Calculated properties

the aqueous cleavage of the Si-O bond of SiF3-OSiH3 (a cluster model of SiO2) by HF with H3PO4, 3 further explicit waters, etchant at 1 mol/L, its parts already together, associative path; LC-ωPBE-D3(BJ)/SMD//B3LYP-D4 (remark: this method missed its lab check); Gibbs energy of the first intermediate relative to the separated reactants (adduct, 25 °C) -3.9 kJ/mol
attack of H3PO4(aq) that breaks the Si–N bond of SiF3-NHSiH3 (a cluster representing silicon nitride), explicit solvation by 3 further H2O, 1 mol dm⁻³ etchant, by an associative mechanism; DLPNO-CCSD(T)/CBS//B3LYP-D4 plus ωB97M-V/SMD solvation (remark: this method missed its lab check); Gibbs energy of the first intermediate relative to the separated reactants (adduct, 25 °C) 22.3 kJ/mol
the aqueous cleavage of the Si-Ge bond of Si(GeH3)(OH)2-GeH3 (a cluster model of SiGe) by H3PO4, 3 further explicit waters, etchant at 1 mol/L, associative path; ωB97M-V/C-PCM//B3LYP-D4 (remark: this method missed its lab check); Gibbs energy of the first intermediate relative to the separated reactants (adduct, 25 °C) 49.1 kJ/mol
aqueous H2O2 etch step on an oxidized Zr nitride surface (cluster ZrF3-NHZr(OH)3, Zr-N bond broken, O-O bond kept), pathway with the entering group first bound to the metal, at 1 M etchant with 3 more explicit waters; ωB97M-V/SMD//B3LYP-D4 (remark: this method missed its lab check; includes the metal's uptake of water; the metal may hold too few waters; forms with a further bridge, which can be much lower, were left out); Gibbs energy of the first intermediate relative to the separated reactants (with the bond whole and a new group other than water on the metal, 25 °C) -163.4 kJ/mol; Gibbs energy of the second intermediate relative to the separated reactants (with the bond whole and a new group other than water on the metal, 25 °C) -194.2 kJ/mol; Gibbs energy of the third transition state relative to the separated reactants (Zr-N breaks and H transfer, 25 °C) -126.0 kJ/mol